Calculated properties

Ni in Fm-3m, #225, (001) surface, 15.8 Å film
functional: LDA
work function: 4.98 eV
lab value: work function 5.22 eV ((001) face)

Cd2Zn2SeTe3 in R3m, #160
functional: Stillinger-Weber (force field)
K0: 50 GPa